Calculated properties

## RuI3 (ruthenium triiodide) in No. 193
rev-vdW-DF2 results
density of states within about 0.2 eV of the Fermi level: 0.961 states/eV per atom